Simulation summary

InGaZnO4 with an amorphous structure, Ga atom (bonded to 4 O; 3.88 Å from the defect) at an O vacancy holding two H (charge +2; as one H on metal and a hydroxyl; the missing O was bonded to 3 In and 1 Zn; nearest metals In at 2.0 Å, In at 2.3 Å, In at 2.4 Å, Zn at 2.4 Å and Zn at 3.0 Å) | r²SCAN (remark: not checked against measurements; a learned potential made the glass; without the cell's charged background, about 0.2 eV higher per unit of positive charge; with the core hole its sign may differ) | initial-state gallium 1s core-electron binding energy minus its mean value in the film without defects 0.14 eV | ΔEB(Ga 1s, initial state) with respect to the same site in the defect-free cell 0.16 eV